{"compound": "Zn4P6N12S", "space_group": "I-43m", "method": "r2SCAN", "remark": "doubtful", "direction-averaged hole mass m_h (harmonic mean) [m0]": 2.016}
{"compound": "SrLa2SnO6", "space_group": "R-3, #148", "system": "using the CaLa2SnO6 cell parameters", "method": "SG4", "direction-averaged hole mass m_h (harmonic mean) [m0]": 1.080}
{"compound": "TiSiO4", "space_group": "P21", "method": "GAM", "remark": "doubtful", "direction-averaged hole mass m_h (harmonic mean) [m0]": 2.524}
{"compound": "P2S3", "space_group": "P21/c, #14", "method": "rev-vdW-DF2", "direction-averaged hole mass m_h (harmonic mean) [m0]": 1.203}
{"compound": "MgPb4SSe4", "space_group": "I4/m", "system": "+1% biaxial strain in the (001) plane, other dimensions held", "method": "HSE06", "direction-averaged hole mass m_h (harmonic mean) [m0]": 0.221, "energy difference ΔE with respect to the unstrained lattice [meV per atom]": 2.128, "average in-plane stress (tensile positive) [GPa]": 1.245}
{"compound": "GeBiSbTe4", "space_group": "Cm, #8", "method": "rev-vdW-DF2", "remark": "doubtful: the gap is so narrow that the bands may be inverted", "direction-averaged hole mass m_h (harmonic mean) [m0]": 0.217}
{"compound": "Ge4H8N2S2", "space_group": "C2/c", "method": "r2SCAN+rVV10+SOC", "direction-averaged hole mass m_h (harmonic mean) [m0]": 2.566}
{"compound": "Sr3Al2O6", "space_group": "I4/mmm, #139", "method": "MS0", "direction-averaged hole mass m_h (harmonic mean) [m0]": 1.090}
{"compound": "TiHf2S3Se3", "space_group": "R3, #146", "method": "r2SCAN+rVV10", "direction-averaged hole mass m_h (harmonic mean) [m0]": 0.269}
{"compound": "C4H5N3O2", "space_group": "P1, #1", "method": "r2SCAN+rVV10", "direction-averaged hole mass m_h (harmonic mean) [m0]": 1.457}
{"compound": "Cu2ZnHfS4", "space_group": "Pmn21", "method": "BLYP", "direction-averaged hole mass m_h (harmonic mean) [m0]": 1.086}
{"compound": "InBN2", "space_group": "P3m1, #156", "method": "PBEsol+SOC", "direction-averaged hole mass m_h (harmonic mean) [m0]": 0.378}